[r2SCAN+rVV10] non-crystalline SiO₂ carrying 4.1 OH per nm² of surface, surface O atom (bonded to Si, and to P of the adsorbate; 0.6 Å below the adsorbate-free surface's top heavy atom; one of 2 alike) beside the adsorbed product of the step O-H* + O-POCl2* → (O)2POCl* + HCl (earlier: POCl3 binds at O-H and loses Cl as HCl), surface concentration Γ = 0.69 nm⁻² (remark: one small patch, and a learned potential made the glass; the surface is metastable, as it has a lower form; the product may have lower forms): O-Si bond distance = 1.65 Å, d(O–P_ads) = 1.56 Å